Simulation summary

Within DFT (r2SCAN), the FeCo4Al3(1 1 0) surface in Im-3m is found to have a surface energy γ of 2.4 J/m^2. the CrPt5(1 1 1) surface in Cmmm was studied in DFT (r2SCAN), where its surface energy γ equals 2.0 J/m^2. Within DFT (r2SCAN), the (10-11) surface of Sr4RuO6 in R-3c is found to have a surface energy γ of 1.1 J/m^2. the Fe4CoSi(1 0 3) surface in P4/mmm was studied in DFT (r2SCAN), where its surface energy γ equals 2.4 J/m^2. the AcGaO3(1 1 0) surface in Pm-3m was studied in DFT (r2SCAN) (remark: may be polar), where its surface energy γ equals 3.6 J/m^2. Within DFT (r2SCAN), the K2TbCl5(1 1 0) surface in Pnma is found to have a surface energy γ of 0.2 J/m^2. The (211) surface of YbTl3 in Pm-3m was studied in DFT (r2SCAN), where its surface energy γ equals 0.6 J/m^2. the LiHf2N3(1 1 0) surface in Cmcm was studied in DFT (r2SCAN), where its surface energy γ equals 1.3 J/m^2. the Zr2O(11-21) surface in P312 was studied in DFT (r2SCAN), where its surface energy γ equals 1.8 J/m^2. the ScGa(BO3)2(10-14) surface in R-3 was studied in DFT (r2SCAN), where its surface energy γ equals 0.9 J/m^2. the YMgAg(21-31) surface in P-62m was studied in DFT (r2SCAN), where its surface energy γ equals 1.1 J/m^2. the Nb3P(1 1 0) surface in I-4 was studied in DFT (r2SCAN), where its surface energy γ equals 2.1 J/m^2. Within DFT (r2SCAN), the WRu3(10-10) surface in P6_3/mmc is found to have a surface energy γ of 2.7 J/m^2. The (01-18) surface of Ba3SrZn2W2O12 in R3m was studied in DFT (r2SCAN), where its surface energy γ equals 1.0 J/m^2. Within r2SCAN+rVV10, the (010) surface of Cu2CdSiSe4 in Pmn21 is found to have a surface energy γ of 0.3 J/m^2. the In3Sb2Te(0 1 1) surface in Immm was studied in r2SCAN+rVV10, where its surface energy γ equals 0.6 J/m^2. Within r2SCAN+rVV10, the (001) surface of Sn2TeSe in Pm is found to have a surface energy γ of 0.3 J/m^2. Within DFT (r2SCAN), the BaSrMgWO6(1 1 1) surface in F-43m is found to have a surface energy γ of 1.3 J/m^2. the Ba2Au7In12(20-21) surface in P-6 was studied in DFT (r2SCAN), where its surface energy γ equals 0.6 J/m^2. the AgZn2InS4(1 0 3) surface in I-4 was studied in r2SCAN+rVV10, where its surface energy γ equals 0.7 J/m^2. the Sb3Te2S2(2 0 -1) surface in C2/m was studied in r2SCAN+rVV10, where its surface energy γ equals 0.3 J/m^2. Within DFT (r2SCAN), the Ca3Al3N5(-1 2 1) surface in P-1 is found to have a surface energy γ of 1.3 J/m^2. the Mg2GeSiN4(1 1 0) surface in Pmn2_1 was studied in DFT (r2SCAN), where its surface energy γ equals 1.7 J/m^2. The (11-20) surface of Al3O3(PO4) in R3m was studied in DFT (r2SCAN), where its surface energy γ equals 2.4 J/m^2. Within DFT (r2SCAN), the ZrIn(1 1 0) surface in P4/mmm is found to have a surface energy γ of 1.3 J/m^2. Within DFT (r2SCAN), the (1-10) surface of Gd5Te7 in P-1 is found to have a surface energy γ of 0.5 J/m^2. Within DFT (r2SCAN), the Zr3NbCo8(11-23) surface in R3m is found to have a surface energy γ of 2.5 J/m^2. the Hf2TaMn3(10-12) surface in P6_3/mmc was studied in DFT (r2SCAN), where its surface energy γ equals 2.3 J/m^2. Within DFT (r2SCAN), the (110) surface of Mn3Si in Pm-3n is found to have a surface energy γ of 1.6 J/m^2. the Ba3Si4P6(1 0 -1) surface in P2_1/m was studied in r2SCAN+rVV10, where its surface energy γ equals 0.7 J/m^2. Within DFT (r2SCAN), the (10-11) surface of La2Zn3Al6 in P-62m is found to have a surface energy γ of 1.3 J/m^2. the Sc2IrGa(3 3 1) surface in Fm-3m was studied in DFT (r2SCAN), where its surface energy γ equals 1.4 J/m^2.